Computed values

With HSE06 on r2SCAN geometries, we obtain for an O atom (bonded to 1 In and 2 Ga; 3.20 Å from the defect) at an O vacancy (charge 0; the missing O was bonded to 1 In and 3 Zn; nearest metals Zn at 1.6 Å, Zn at 1.8 Å, In at 1.9 Å, Zn at 2.5 Å and Ga at 3.3 Å) in amorphous InGaZnO4 (remark: such values missed their lab check; a learned potential made the glass) a ¹⁷O quadrupole coupling C_Q (eQV_zz/h) of 4.55 MHz.